Crystal, Case, Method, Remark, "Barrier along the proposed path, relative to the gas-phase reactant [eV]"
dissociation of adsorbed IrH(PF₃)₄ into adsorbed Ir(PF₃)₄ and H on PF₃-precovered Ir(111) (1.9 PF₃ per nm²), 1.61 nm² cell, RPBE//rev-vdW-DF2, "any barrier to entering the layer is left out; no saddle, as the path falls straight to the products; further bonds break past the saddle", 1.77